{"compound": "C14 VBe2", "space_group": "P6_3/mmc, #194", "method": "r²SCAN", "small-sphere absorption in water over the 400–700 nm range [μm²/μm³]": 14, "small-sphere absorption in water over the 700–1350 nm range [μm²/μm³]": 3.6}